Simulation summary

kesterite copper cadmium tin sulphide, (110) face / DFT (r2SCAN) / E_surf 0.77 J/m^2